DFT-PBEsol gives the Σ7 (321) symmetric tilt boundary about [-111] in CsCl-type RuAl with cobalt in place of ruthenium (GB solute coverage = 3.0 atoms nm⁻²) (remark: the functionals differ on the solute's moment) a cobalt solute magnetic moment of 0.00 μB.

DFT (LDA) predicts that Co at the Σ5(001) twist GB in fcc Ir (substituted for Ir, areal solute concentration 1.35 atoms/nm²) (remark: the functionals differ on the solute's moment) has a cobalt solute magnetic moment of 0.67 μB.